Simulation summary

When hexagonal Pt₃Mg₂Sr [P6/mmm] is calculated with DFT (PBEsol), the lowest optical phonon frequency at Γ is -40 cm^-1 and the highest Γ-point phonon frequency without LO–TO splitting is 356 cm^-1.
When triclinic Hg₂P₂Se₆ [P1̄] is calculated with HSE06 hybrid DFT, the calculated band gap is 1.77 eV.
When orthorhombic Sc₂Sr₃O₅I₂ [Cmcm] is calculated with r2SCAN meta-GGA, the V/N is 20.3 Å^3/atom.
When tetragonal Cu₄RbTeS₂ [P4/mmm] is calculated with DFT (PBEsol), the line resistivity at 8 nm linewidth and 300 K (square cross-section) is 37.9 μΩ·cm.